With r2SCAN, we obtain for CoMo2Nb3 (space group P4/mmm, tetragonal) a density of states N(E) averaged over approximately E_F ± 0.4 eV of 0.851 states/eV per atom.

Calculations on SrZrPI (space group R3m) with PBEsol (remark: doubtful: the average over energy may be far from the value at the Fermi level itself, and can even change the other way) yield a density of states N(E) averaged over approximately E_F ± 0.4 eV of 0.572 states/eV per atom.

Calculations on Ag20FeCu11 (space group I4mm) with rMS-RPBEl yield a density of states N(E) averaged over approximately E_F ± 0.4 eV of 0.335 states/eV per atom, a near-E_F spin polarization of -15.17 % and a maximum site-projected spin moment of 2.982 Bohr magnetons.

Calculations on Sn3CuAg11Sb (space group Pmm2, orthorhombic) with r2SCAN+D3(BJ)-ATM yield a density of states N(E) averaged over approximately E_F ± 0.4 eV of 0.252 states/eV per atom.

With r2SCAN-L, we obtain for Al10AsP7Sb2 (space group Pm, monoclinic) a density of states N(E) averaged over approximately E_F ± 0.4 eV of 0.252 states/eV per atom.

With MS0, we obtain for neutral antisite titanium on the iridium sublattice in Ir2Ti3Ge3 (space group P-62m, hexagonal) (24-atom cell) (remark: doubtful: the average over energy may be far from the value at the Fermi level itself, and can even change the other way) a density of states N(E) averaged over approximately E_F ± 0.4 eV of 0.625 states/eV per atom.

Calculations on La2Zn3Ga4Sn (space group C222) with HSE06 yield a density of states N(E) averaged over approximately E_F ± 0.4 eV of 0.236 states/eV per atom.

Calculations on palladium replacing ruthenium in RuV5Ge2 (space group P-4m2, tetragonal) (1 in 4) with HISS yield a density of states N(E) averaged over approximately E_F ± 0.4 eV of 0.418 states/eV per atom.

Calculations on neutral antisite tungsten on the vanadium sublattice (site 2 of 3) in W11V5 (space group P4/mmm, tetragonal) (32-atom cell) with HSE06 yield a density of states N(E) averaged over approximately E_F ± 0.4 eV of 0.375 states/eV per atom.

With PBEsol, we obtain for PdSrP (space group P2_13, cubic) a density of states N(E) averaged over approximately E_F ± 0.4 eV of 0.387 states/eV per atom, a G_Hill of 29.18 GPa, a Hill Young's modulus E_H of 78.23 GPa, an elastic stiffness constant C11 of 107.9 GPa, an elastic stiffness constant C12 of 68.69 GPa and an elastic stiffness constant C44 of 38.08 GPa.

With BEEF-vdW, we obtain for zinc replacing cobalt (next to 8 Co and 4 Rh) in Co5Rh4 (space group I4/mmm, tetragonal) (1 in 15) a density of states N(E) averaged over approximately E_F ± 0.4 eV of 1.374 states/eV per atom, a near-E_F spin polarization of -28.41 %, a total spin moment m_s of the cell of 31.36 Bohr magnetons and a maximum site-projected spin moment of 1.800 Bohr magnetons.

With r2SCAN, we obtain for a neutral Au-on-Ba antisite in Ba2Au5As3 (space group P-4m2) (30-atom cell) a density of states N(E) averaged over approximately E_F ± 0.4 eV of 0.257 states/eV per atom.

With PBEsol, we obtain for La substituting for Sr in Sr2PdCu3Sn4 (space group C222) (1 in 6) a density of states N(E) averaged over approximately E_F ± 0.4 eV of 0.448 states/eV per atom.

With HSE06, we obtain for HfZr3SiC2 (space group Cmcm) a density of states N(E) averaged over approximately E_F ± 0.4 eV of 0.339 states/eV per atom and an E_mix (ref. Zr4SiC2 and Hf4SiC2, both Cmcm) of 3.529 meV atom⁻¹.

With HISS, we obtain for Al4ScY (space group F-43m, cubic) a density of states N(E) averaged over approximately E_F ± 0.4 eV of 0.415 states/eV per atom.

Calculations on Al4Cu4Pt2IrCoZr4 (space group I-42m, tetragonal) with vdW-DF3-opt2 yield a density of states N(E) averaged over approximately E_F ± 0.4 eV of 0.543 states/eV per atom.

With r2SCAN+rVV10, we obtain for gold replacing platinum in fluorite-type Sn2Pt (1 in 8) a density of states N(E) averaged over approximately E_F ± 0.4 eV of 0.345 states/eV per atom.

With HSE06, we obtain for zirconium replacing titanium (next to 1 C and 5 N) in HfTi3CN3 (space group Amm2, orthorhombic) (8.33% Zr) a density of states N(E) averaged over approximately E_F ± 0.4 eV of 0.279 states/eV per atom.

Calculations on copper replacing zinc (9-fold site) in Zn3PtCa3 (space group P-1, triclinic) (1 in 12) with r2SCAN yield a density of states N(E) averaged over approximately E_F ± 0.4 eV of 0.548 states/eV per atom.

Calculations on neutral antisite niobium on the tungsten sublattice (next to 3 S and 3 Te) in W2Nb2STe7 (space group P3m1, trigonal) (36-atom cell) with r2SCAN+SOC yield a density of states N(E) averaged over approximately E_F ± 0.4 eV of 0.527 states/eV per atom.

Calculations on neutral hydrogen at an interstitial site in GaInCa2N2 (space group P4mm, tetragonal) (24-atom cell) with HISS (remark: doubtful) yield a density of states N(E) averaged over approximately E_F ± 0.4 eV of 0.069 states/eV per atom.

Calculations on GaAl5Ni4Pt2 (space group I4mm, tetragonal) (close pair) with WC yield a density of states N(E) averaged over approximately E_F ± 0.4 eV of 0.407 states/eV per atom.

Calculations on platinum replacing indium in alpha′-InAg3 (space group Pm-3m, cubic) (1 in 8) with PBEsol+SOC yield a density of states N(E) averaged over approximately E_F ± 0.4 eV of 0.298 states/eV per atom.

With HSE06, we obtain for a neutral vanadium vacancy in V4ZrHf (space group F-43m, cubic) (24-atom cell) a density of states N(E) averaged over approximately E_F ± 0.4 eV of 1.333 states/eV per atom.

Calculations on neutral antisite molybdenum on the titanium sublattice (next to 3 Ge, 1 Mo and 2 Si) in Mo5Ti5Ge3Si3 (space group Cm, monoclinic) (32-atom cell) with r2SCAN yield a density of states N(E) averaged over approximately E_F ± 0.4 eV of 0.583 states/eV per atom.

Calculations on cobalt replacing ruthenium (16-fold site) in Ru4Cr9 (space group R-3m, rhombohedral) (1 in 16) with PBEsol yield a density of states N(E) averaged over approximately E_F ± 0.4 eV of 1.085 states/eV per atom.

With PBEsol, we obtain for AlNb4GeC2 (space group P-6m2, hexagonal) a density of states N(E) averaged over approximately E_F ± 0.4 eV of 0.416 states/eV per atom, a G_Hill of 107.2 GPa, a Hill Young's modulus E_H of 271.2 GPa, an elastic stiffness constant C11 of 304.9 GPa, an elastic stiffness constant C12 of 118.5 GPa and an elastic stiffness constant C13 of 151.2 GPa.

Calculations on neutral antisite aluminum on the molybdenum sublattice (next to 9 Al and 3 Pt) in Al9PtMo2 (space group R3, rhombohedral) (48-atom cell) with HSE06 (remark: doubtful: the average over energy may be far from the value at the Fermi level itself, and can even change the other way) yield a density of states N(E) averaged over approximately E_F ± 0.4 eV of 0.258 states/eV per atom.

Calculations on neutral antisite niobium on the tantalum sublattice in Nb7TaN4 (space group P3m1, trigonal) (48-atom cell) with HISS yield a density of states N(E) averaged over approximately E_F ± 0.4 eV of 0.336 states/eV per atom.

Calculations on antimony replacing molybdenum (site 3 of 3) in Cr2Mo3W3N8 (space group P3m1, trigonal) (11.1% Sb) with PBEsol (remark: doubtful: the cells may be in different spin or electronic states, so their differences needn't come from the stated change) yield a density of states N(E) averaged over approximately E_F ± 0.4 eV of 0.433 states/eV per atom, a total spin moment m_s of the cell of 0.055 Bohr magnetons and a maximum site-projected spin moment of 1.238 Bohr magnetons.

Calculations on Al2CuPd2Y3Mg (space group Amm2, orthorhombic) with r2SCAN yield a density of states N(E) averaged over approximately E_F ± 0.4 eV of 0.589 states/eV per atom.

Calculations on neutral antisite palladium on the rhodium sublattice in Al4Pd2RhLa (space group R-3m, rhombohedral) (32-atom cell) with r2SCAN yield a density of states N(E) averaged over approximately E_F ± 0.4 eV of 0.454 states/eV per atom.